Computed values

r2SCAN gives an In atom (bonded to 4 O and 1 H; to 4 O without the defect; 1.98 Å from the defect) at an O vacancy holding two H (charge +2; as one H on metal and a hydroxyl; the missing O was bonded to 2 In and 1 Ga; nearest metals Ga at 1.7 Å, In at 2.0 Å, In at 2.3 Å, In at 3.6 Å and Zn at 4.6 Å) in underdense amorphous InGaZnO4 of density 4.75 g/cm³ (remark: not checked against measurements; a learned potential made the glass; without the cell's charged background, about 0.2 eV higher per unit of positive charge; with the core hole its sign may differ) an initial-state ΔBE(In 1s) vs. the In mean in the defect-free film of 0.81 eV and an initial-state indium 1s core-electron binding energy minus that of the same atom without the defect of 0.72 eV.